PBEsol gives 2H-silicon carbide(10$\bar{1}$0) (10.7 Å slab, dangling bonds saturated with H) an E$_{vac}$ − E$_{CBM}$ of 2.37 eV.